Computed values

We ran PBE on theta-alumina (biaxially strained by +1.5% in the (001) plane) and found that its distance from Al to its farthest first-shell neighbor is 2.042 Å and its strain perpendicular to the (001) plane is -0.678 %.
When orthorhombic indium aluminum antimonide (InAl5Sb6) in C222, no. 21 is calculated with PBEsol, the distance from Al to its farthest first-shell neighbor is 2.685 Å.
When orthorhombic indium gallium aluminum nitride (InGaAlN3) in Cmc21, no. 36 is calculated with PBEsol, the distance from Al to its farthest first-shell neighbor is 1.917 Å.
When Ir4CoCu4Al7 in Cmm2 (-0.75% biaxial strain in the (100) plane) is calculated with LDA, the distance from Al to its farthest first-shell neighbor is 3.106 Å and the strain perpendicular to the (100) plane is 0.583 %.
We ran PBE on monoclinic aluminum tantalum niobium oxide (Al2TaNbO8) in Cm, no. 8 (biaxially strained by +1.5% in the (001) plane) and found that its distance from Al to its farthest first-shell neighbor is 2.012 Å and its strain perpendicular to the (001) plane is -0.867 %.
When orthorhombic intermetallic Au2GaAl3 in Pmmm, no. 47 (at 3 GPa) is calculated with PBE, the distance from Al to its farthest first-shell neighbor is 2.778 Å and the change in cell volume is -3.494 %.
We ran r2SCAN on RuPtCu2Al8 in C222 and found that its distance from Al to its farthest first-shell neighbor is 3.240 Å.
We ran r2SCAN on orthorhombic AlIn2AsSb2 in Imm2, no. 44 and found that its distance from Al to its farthest first-shell neighbor is 2.666 Å.
When orthorhombic AlIn2P2Sb in Imm2, no. 44 (under uniaxial strain of +1% in the [001] direction) is calculated with r2SCAN, the distance from Al to its farthest first-shell neighbor is 2.638 Å and the mean transverse strain ε_trans is -0.332 %.
We ran PBE on Lu4AlNbO10 in Cc (+4.5% biaxial strain in the (001) plane) and found that its distance from Al to its farthest first-shell neighbor is 1.832 Å and its strain perpendicular to the (001) plane is -2.099 %.
We ran PBE on monoclinic Al4Te2SeS in Pm, no. 6 (biaxially strained by -0.5% in the (100) plane) and found that its distance from Al to its farthest first-shell neighbor is 2.681 Å and its strain perpendicular to the (100) plane is 0.568 %.
We ran PBE on orthorhombic Al3GaPSbAs2 in Amm2, no. 38 (biaxially strained by +2.4% in the (001) plane) and found that its distance from Al to its farthest first-shell neighbor is 2.648 Å and its strain perpendicular to the (001) plane is -2.272 %.
We ran PBEsol on monoclinic lanthanum copper aluminum oxide (La4CuAlO8) in C2/m, no. 12 (biaxially strained by +1.2% in the (010) plane) and found that its distance from Al to its farthest first-shell neighbor is 1.833 Å and its strain perpendicular to the (010) plane is -1.016 %.
When Al4GaP4Sb in Cm (-4.5% biaxial strain in the (001) plane) is calculated with PBE, the distance from Al to its farthest first-shell neighbor is 2.621 Å and the strain perpendicular to the (001) plane is 3.939 %.
We ran PBE on orthorhombic AlGa3P2As2 in Pmm2, no. 25 and found that its distance from Al to its farthest first-shell neighbor is 2.460 Å.
When orthorhombic AlAgSeS in I212121, no. 24 (biaxially strained by -2% in the (001) plane) is calculated with PBEsol, the distance from Al to its farthest first-shell neighbor is 2.387 Å and the strain perpendicular to the (001) plane is 2.906 %.